Simulation summary

SiTiV (P4/nmm, tetragonal), -2% uniaxial deformation along [100] | MACE-MPA-0 (machine-learned potential) | strain-induced change in total energy: 0.177 meV per atom | tension-positive uniaxial stress: -0.318 GPa
layered LiCoO2 (R-3m), +3.6% uniaxial strain along [1-100] | PET-MAD-S 1.6+D3(BJ) (machine-learned potential) | strain-induced change in total energy: 9.794 meV per atom | tension-positive uniaxial stress: 11.09 GPa
La4O4Se3 (Amm2, orthorhombic), -2.4% biaxial (010) strain at constant perpendicular cell length | PET-MAD-S 1.6 (machine-learned potential) | strain-induced change in total energy: 13.68 meV per atom | mean in-plane normal stress in the tension-positive convention: -4.612 GPa
CdIrSr2 (Cm, monoclinic), +2.25% biaxial (001) strain at constant perpendicular cell length | MACE-MPA-0 (machine-learned potential) | strain-induced change in total energy: 9.739 meV per atom | mean in-plane normal stress in the tension-positive convention: 1.808 GPa
D03 AlCu3, (111) biaxial strain, ε = -1% | PET-OMat-S (machine-learned potential) | strain-induced change in total energy: 2.405 meV per atom | mean in-plane normal stress in the tension-positive convention: -3.175 GPa
H5KNa2Zn (Immm, orthorhombic), (001) biaxial strain, ε = -0.5% | WC | strain-induced change in total energy: 0.145 meV per atom | mean in-plane normal stress in the tension-positive convention: -0.363 GPa
Al3AsP2 (I-4m2, tetragonal), (001) biaxial strain, ε = +3% | PET-OMAD-S+D3(BJ) (machine-learned potential) | strain-induced change in total energy: 12.11 meV per atom | mean in-plane normal stress in the tension-positive convention: 3.091 GPa
Ni5Pt (P-6m2, hexagonal), (0001) biaxial strain, ε = -1.5% | HSEsol (remark: doubtful) | strain-induced change in total energy: 64.68 meV per atom | mean in-plane normal stress in the tension-positive convention: -1.954 GPa
GeTe2 (Fdd2, orthorhombic), (001) biaxial strain, ε = +1.5% | PET-OMat-S+D3(BJ) (machine-learned potential) | strain-induced change in total energy: 1.513 meV per atom | mean in-plane normal stress in the tension-positive convention: 0.446 GPa
Cs2Li4Br5Cl (I-42m), +2.4% shear strain between [100] and [001] | PET-MAD-S 1.6 (machine-learned potential) | strain-induced change in total energy: 0.690 meV per atom | shear stress: 0.315 GPa
CsCuK4O2Se (P4/mmm, tetragonal), -0.75% uniaxial deformation along [001] | DFT (PBEsol) | strain-induced change in total energy: 0.282 meV per atom | tension-positive uniaxial stress: -0.430 GPa
CSi6Sn3 (Imm2, orthorhombic), (001) biaxial strain, ε = +3% | PET-OMat-S (machine-learned potential) | strain-induced change in total energy: 14.43 meV per atom | mean in-plane normal stress in the tension-positive convention: 3.372 GPa